Calculated properties

Compound & Symmetry & System & Theory & Remark & Result \\
\hline
amorphous In-Zn-O with In:Zn = 5:1 & - & O atom (neighbours Zn at 1.97 Å (which has 4 O), In at 2.12 Å (6 O), In at 2.21 Å (6 O), In at 2.29 Å (3 O); 3.16 Å from the defect) at an O vacancy (charge 0; the missing O was bonded to 3 In; nearest metals In at 1.6 Å, In at 1.9 Å, In at 2.1 Å, In at 3.6 Å and In at 3.6 Å) & DFT (r2SCAN) & not checked against measurements; a learned potential made the glass; with the core hole its sign may differ & ΔEB(O 1s, initial state) with respect to the pristine-film O average 0.61 eV; initial-state O 1s core-level binding energy shift relative to the same atom in the defect-free structure -0.27 eV \\
amorphous mixed oxide of indium, gallium and zinc in the atomic proportions 1:4:1 & - & metal with a share of the trapped electrons at interstitial H (charge -1; with two electrons trapped on metals) & DFT (r2SCAN) & such values missed their lab check; a learned potential made the glass; some sites may ionize in a larger cell; most sites include a lasting rearrangement of the glass; most sites are probably less stable than at charge +1 & average absolute value of e²qQ/h (C_Q) for ⁷¹Ga at 17 such sites occupied by gallium 22.5 MHz; minimum absolute ⁷¹Ga quadrupolar coupling constant C_Q among 17 sites where that atom is Ga 10.3 MHz; magnitude of the strongest ⁷¹Ga NMR quadrupolar coupling C_Q among 17 such Ga sites 34.3 MHz; 1σ width of the distribution of ⁷¹Ga quadrupolar coupling magnitudes C_Q over 17 sites where that atom is gallium 7.1 MHz \\
the reaction cyclo[C(CH3)CH2CH2CH2CH]* → cyclo[C(CH3)CH2CH2CHCH]* + H* on Ir(100) & - & - & harmonic transition-state theory on RPBE//rev-vdW-DF2 & - & log10 of the forward rate constant in s⁻¹ at 200 °C 8.8; log10 of the forward rate constant in s⁻¹ at 300 °C 9.5; log10 of the forward rate constant in s⁻¹ at 400 °C 10.1; log10(k_rev/s⁻¹) at 300 °C, per site at unit coverages 6.1; log10 of the reactive sticking probability at 300 °C -6.8 \\
subsurface F interstitial in Ru(101̄1) & - & most stable subsurface site within 2.15 Å of the surface, 1.5 F per nm² & RPBE on rescaled rev-vdW-DF2 geometries & the same calculation in rev-vdW-DF2 missed its lab check on pure metals & fluorine incorporation energy for μ_F = E(HF) − ½ E(H₂) (gas-phase references, negative if exothermic) 6.36 eV; energy relative to the F adatom 6.65 eV \\
(2×1) reconstruction of clean Si(001) & - & band of the twist of GeH2 bonded to two Ge (one mode per cell) at the reacting site after the step Ge2H6(g) → Ge2H5* + H* (at neighbouring atoms of two dimers in one row (bare Si and bare Ge)), A_cell = 2.4 nm² & DFT-PBEsol & not checked against measurements; the product may have lower forms & absolute IR intensity A per cell (E-field perpendicular to the surface) 1.0 km/mol \\
AlN(0001) with three F for every four top Al atoms and adsorbed BCl₃ & - & adsorbed without dissociation, 1.00/nm² & r²SCAN+rVV10 & the slab has an unscreened polarization field; a bond of the surface opens & surface deformation energy 1.46 eV; adsorbate distortion energy 1.62 eV; adsorbate-surface interaction energy relative to the deformed fragments -5.20 eV; nonlocal vdW term of the adsorption energy -0.37 eV; ZPE change on adsorption 0.04 eV; highest adsorbate harmonic frequency 925 1/cm \\
Au & Fm3̄m & Sc impurity & PBEsol on r²SCAN geometries & the same calculation in r2SCAN missed its lab check on differences between solutes & Q_vac (equilibrium, from the most stable site) 1.61 eV \\
P_C–H complex near the interface between SiO₂ and the polar faces of 4H-SiC & - & d = 3.8 Å into 4H-SiC, interface 1: SiO₂/Si-face 4H-SiC(0001) & HISS & one site in one model; not checked against measurements & binding energy of H relative to a free H atom (positive if bound), charge state +1 before and after binding -0.63 eV \\